TaWS<sub>4</sub> [#160], neutral Ta antisite on the W site, 24-site supercell, all Δμ = 0 relative to the elemental phases
functional: LDA
remark: doubtful: it includes the strain energy of another functional's geometry
defect formation enthalpy ΔH<sub>f</sub>: -0.80 eV

Ba<sub>2</sub>TiSnO<sub>6</sub> [#225]
functional: HSE
calculated maximum gap around the Fermi energy: 4.530 eV
calculated HOMO-LUMO gap: 4.530 eV